Computed values

Calculations on Cu1 Pt6 Sn1 [Fm-3m] with DFT (r2SCAN) yield a 11 component of the elastic stiffness tensor in Voigt notation of 298 GPa, a 12 component of the elastic stiffness tensor in Voigt notation of 198 GPa and a 44 component of the elastic stiffness tensor in Voigt notation of 81.8 GPa. With DFT (r2SCAN), we obtain for N2 Sr3 [R-3] a 15 component of the elastic stiffness tensor in Voigt notation of 2.1 GPa. With r2SCAN+rVV10, we obtain for Ba8Sb5Te [I-4] a 16 component of the elastic stiffness tensor in Voigt notation of -0.4 GPa. Calculations on ordered In1.5Ga0.5O3 [R-3] with DFT (r2SCAN) yield a 15 component of the elastic stiffness tensor in Voigt notation of 19.0 GPa. Calculations on Ho1 Li1 S2 [R-3m] with DFT (r2SCAN) yield a 11 component of the elastic stiffness tensor in Voigt notation of 125 GPa, a 12 component of the elastic stiffness tensor in Voigt notation of 33.1 GPa, a 13 component of the elastic stiffness tensor in Voigt notation of 22.7 GPa, a 33 component of the elastic stiffness tensor in Voigt notation of 80.6 GPa, a 44 component of the elastic stiffness tensor in Voigt notation of 22.2 GPa and a 14 component of the elastic stiffness tensor in Voigt notation of -5.8 GPa. Calculations on ordered Ag3Ta0.5Nb0.5Te4 [P-4m2] with r2SCAN+rVV10 yield a 11 component of the elastic stiffness tensor in Voigt notation of 36.5 GPa, a 12 component of the elastic stiffness tensor in Voigt notation of 19.5 GPa, a 13 component of the elastic stiffness tensor in Voigt notation of 12.5 GPa, a 33 component of the elastic stiffness tensor in Voigt notation of 43.8 GPa, a 44 component of the elastic stiffness tensor in Voigt notation of 8.5 GPa and a 66 component of the elastic stiffness tensor in Voigt notation of 15.6 GPa. With DFT (r2SCAN), we obtain for Ge1 Sc4 Te3 [Cmmm] a 44 component of the elastic stiffness tensor in Voigt notation of 32.6 GPa, a 55 component of the elastic stiffness tensor in Voigt notation of 65.5 GPa and a 66 component of the elastic stiffness tensor in Voigt notation of 32.3 GPa. Calculations on C1 Pd1 Ti2 [P6_3/mmc] with DFT (r2SCAN) yield a 11 component of the elastic stiffness tensor in Voigt notation of 293 GPa, a 12 component of the elastic stiffness tensor in Voigt notation of 135 GPa, a 13 component of the elastic stiffness tensor in Voigt notation of 118 GPa, a 33 component of the elastic stiffness tensor in Voigt notation of 314 GPa and a 44 component of the elastic stiffness tensor in Voigt notation of 39.0 GPa.